According to r2SCAN, an In atom (bonded to 5 O; 3.65 Å from the defect) at an O vacancy holding one H (charge -1; as H on metal; the missing O was bonded to 2 In and 1 Zn; nearest metals In at 1.4 Å, In at 2.4 Å, Zn at 2.6 Å, Ga at 3.1 Å and In at 3.7 Å) in a-InGaZnO4 (low density, 4.75 g/cc) (remark: such values missed their lab check, which had only other elements; a learned potential made the glass; metals trap two of the electrons, and in HSE06 such forms are almost never as stable as charge +1) has a ¹¹⁵In C_Q of 342 MHz and a quadrupolar asymmetry parameter η_Q of 0.24.